| formula | space group | case | theory | remark | D(E) averaged from about 0.4 eV below to about 0.4 eV above EF [states/eV per atom] |
|---|---|---|---|---|---|
| trigonal NbMoSSe3 | P3m1, trigonal | point defect As_Se (site 1 of 3), sublattice concentration 1/12 | PBE+D3(BJ) | doubtful | 0.542 |
| BaCaNb2O6 | Amm2 | neutral O interstitial, 30-atom cell | PBE | - | 0.216 |
| orthorhombic Ta3Al5 | Pmmm, orthorhombic | - | rSCAN | - | 0.451 |
| beta-nickel(II) sulfide | - | - | PBEsol | - | 0.504 |